{"formula": "monoclinic Co₂Ag₃Al₂", "sg": "C2/m", "xc": "DFT (r2SCAN)", "atomic volume [Å³/atom]": 14.3}
{"formula": "monoclinic FePt₂Co₆", "sg": "C2/m", "xc": "MACE-MPA-0 (machine-learned potential)", "formation energy from the elements [eV/atom]": -0.03}
{"formula": "tetragonal CoRu₂Pd", "sg": "P4/mmm", "xc": "MACE-MPA-0 (machine-learned potential)", "remark": "without LO-TO splitting", "maximum zone-center phonon frequency (no LO-TO splitting) [cm^-1]": 196}
{"formula": "SnZnSe₂", "case": "two-dimensional crystal, +2.4% biaxial strain in its plane", "xc": "DFT (LDA)", "calculated direct band gap [eV]": 1.280}
{"formula": "monoclinic LaAlTeSe", "sg": "Pm", "case": "-0.75% uniaxial strain along [010]", "xc": "DFT-PBEsol", "remark": "doubtful: the gap is so narrow that the bands may be inverted", "directionally averaged hole effective mass (harmonic mean) [m₀]": 0.172}
{"formula": "tetragonal LaLuP₂", "sg": "P4/mmm", "xc": "hybrid DFT (HSE06)", "remark": "doubtful: it includes the strain energy of another functional's geometry", "formation energy from the elements [eV/atom]": -1.68}
{"formula": "orthorhombic Cu₄ZnCdAl₂Te₈", "sg": "Amm2", "case": "+1% biaxial strain in the (001) plane, other dimensions held", "xc": "DFT-PBEsol", "DOS near E_F (about ±0.4 eV) [states/eV per atom]": 0.468, "energy relative to the unstrained structure [meV per atom]": 1.896, "mean in-plane stress (negative in compression) [GPa]": 1.098}
{"formula": "B1 strontium oxide", "case": "+1% biaxial strain in the (110) plane", "xc": "SCAN", "energy relative to the unstrained structure [meV per atom]": 1.876, "mean in-plane stress (negative in compression) [GPa]": 1.909}
{"formula": "hexagonal Zr₃Ir₂RhGa₃", "sg": "P6̄2m", "xc": "DFT (r2SCAN)", "atomic volume [Å³/atom]": 17.1}
{"formula": "titanite-type CaGe2O5", "sg": "C2/c", "case": "+1.8% shear strain between [100] and [010]", "xc": "rigid-ion Morse (force field)", "energy relative to the unstrained structure [meV per atom]": 0.698, "shearing stress (τ) [GPa]": 1.045}
{"formula": "MgSnGeO5", "sg": "C2/c", "xc": "DFT (r2SCAN)", "calculated E_g [eV]": 2.80}
{"formula": "BaCaZr2O6", "sg": "P4/mmm", "xc": "DFT (r2SCAN)", "volumetric mass density [g/cc]": 5.255, "⟨d_NN⟩ [Å]": 2.250, "lattice parameter along the a axis [Å]": 5.887, "lattice parameter c [Å]": 4.157, "mean distance between the zirconium site and the 6 closest atoms [Å]": 2.080}